The reaction H2(g) + Cl* → H* + HCl(g) (exchange with a surface group; the molecule's H atom bonds to the surface group's Cl atom, and the rest of the molecule stays on the surface) at a surface Al atom on otherwise adsorbate-free AlSb(110) surface (neighbouring Sb site occupied by H, cell area 1.61 nm²) was studied in transition-state theory on ωB97M-V//r2SCAN+rVV10 (remark: not checked against measurements), where its log10 of the rate of crossing the barrier in s⁻¹ (from the gas at 1 Torr, per free site, 400 °C) equals -10.4, its log10 of the rate of crossing the barrier in s⁻¹ (from the gas at 1 Torr, per free site, 550 °C) equals -7.7 and its log10 of the rate of crossing the barrier in s⁻¹ (from the gas at 1 Torr, per free site, 700 °C) equals -5.9.
Within DD-RSH-CAM, an Au interstitial in InSb-I (remark: a lower state may be missing; this method missed its lab check) is found to have a highest stable charge of 1 e and a lowest stable charge of 0.00 e.
An N atom (bonded to H and 2 C, and to Mo of the surface) of intact adsorbed HNEt2 on bare Mo(110) (coverage 0.89 per nm²) was studied in r2SCAN ΔSCF on r2SCAN+rVV10 geometries (remark: not checked against measurements), where its core-level N 1s binding-energy shift (relative to N bonded to H and 2 C in gaseous HNEt2, after adding the adsorbate-free surface's work function) equals 0.03 eV, its initial-state part of the N 1s shift (relative to N bonded to H and 2 C in gaseous HNEt2, after adding the adsorbate-free surface's work function) equals 2.83 eV and its final-state (screening) part of the N 1s shift (relative to N bonded to H and 2 C in gaseous HNEt2, after adding the adsorbate-free surface's work function) equals -2.80 eV.
Within HSE06, H_i point defect near the interface of a-Al$_2$O$_3$ on a-Si$_3$N$_4$ (within amorphous Si$_3$N$_4$, 1.1 Å off interface 2, attached to 1 O in charge state q = +1, to 1 Al and 1 Si in charge state q = -1) (remark: one site in one model; its depth differs with its charge; this method missed its lab check; includes rebonding) is found to have a mass-weighted displacement ΔQ between the charge states (+1/-1) of 7.7 amu^½ Å.
Zn_i at the core of the undissociated screw dislocation in cubic Si [Fd$\bar{3}$m] (Burgers vector 1/2⟨110⟩, line along ⟨110⟩, core structure: glide set, reconstructed with a double period, one defect per 15.4 Å of line) was studied in HSE06 on r2SCAN geometries (remark: the same calculation in r2SCAN missed its lab check; the clean core has a lower form, which was corrected for), where its binding energy to the dislocation (positive if they attract, Fermi level at mid-gap, charge 0 at the core and +1 in the bulk) equals 1.42 eV, its binding energy to the dislocation (positive if they attract, charge +2) equals 0.97 eV, its binding energy to the dislocation (positive if they attract, charge +1) equals 1.14 eV and its binding energy to the dislocation (positive if they attract, charge 0) equals 1.59 eV.
Within ωB97X-D3(BJ), the product complex of the gas-phase protolysis RhF6 + (CH3)2NNH2 → Rh(CH3N(CH3)NH)F5 + HF (quartet state) is found to have a H-F distance (bond that the reaction forms) of 0.97 Å and a H-F Mayer bond order (bond that the reaction forms) of 0.85.
Within RPBE//r2SCAN+rVV10, the reaction Mn* + NMe3(g) → Mn(NMe3)* at a top Mn atom (originally bonded to 5 Cl) on (10$\bar{1}$4) MnCl$_2$ surface (1.58 nm² slab cell) (remark: not checked against measurements) is found to have a reaction energy of the ligand's uptake of -0.31 eV.
the reaction cyclo[CH$_2$CH$_2$CH$_2$CH$_2$CH$_2$]* → cyclo[CH$_2$CH$_2$CH$_2$CH$_2$CH]* + H* on Si/Ti-terminated C54-TiSi$_2$(131) (axes a < b < c) was studied in rev-vdW-DF2, where its C-H distance in the transition state (breaking bond) equals 1.82 Å, its magnitude of the transition state's imaginary frequency (rigid slab) equals 153 cm-1, its net Bader charge on the adsorbate in the transition state equals -0.71 e and its zero-point correction to the forward barrier equals -0.18 eV.
An In atom (with a share of the trapped electrons; neighbours O at 2.15, 2.23, 2.24, 2.26 and 2.61 Å; nearest metal In at 3.12 Å; 4.34 Å from the defect) at interstitial H (charge -1; as a hydroxyl; nearest metals Ga at 2.5 Å, In at 2.6 Å, Zn at 2.6 Å, Zn at 3.0 Å and In at 3.1 Å) in amorphous mixed oxide of indium, gallium and zinc in the atomic proportions 3:2:1 was studied in HSE06 on r2SCAN geometries (remark: such values missed their lab check, which had only other elements; a learned potential made the glass; it may ionize in a larger cell; metals trap two of the electrons, and in HSE06 such forms are almost never as stable as charge +1; includes a lasting rearrangement of the glass), where its quadrupole coupling C_Q of ¹¹⁵In equals 245 MHz and its field-gradient asymmetry η equals 0.64.
Within r²SCAN, Mn diffusing interstitially in hexagonal VN [P$\bar{6}$m2] (remark: not checked against measurements; a lower path may be missing) is found to have a migration barrier (along [001]) of 1.73 eV, a upper bound on the migration barrier (in all three dimensions) of 1.96 eV and a solution energy at the highest saddle (against bulk Mn) of 9.89 eV.
A Mn dopant on an Al site in luzonite Ga$_{0.75}$Al$_{0.25}$As (ordered phase of the alloy) was studied in r2SCAN with HSE06 band edges (remark: this method missed its lab check), where its highest stable charge equals 0.00 e and its lowest stable charge equals -1 e.
Si$_2$Cl$_6$ on hydroxylated wurtzite-phase ZnO(0001) carrying 5.6 μ-OH groups per nm² (intact molecule, surface coverage 0.92 nm^-2) was studied in r2SCAN+rVV10 (remark: the slab has an unscreened polarization field; at best metastable, as a reacted form is lower in r2SCAN+rVV10; a bond of the surface opens), where its shortest bond from adsorbate Si to surface O equals 1.68 Å, its shortest hydrogen bond (O-H···Cl, from the surface's H to the acceptor) equals 2.28 Å, its largest change in Si-Cl bond length on adsorption equals 0.220 Å and its largest change in Si-Si bond length on adsorption equals 0.042 Å.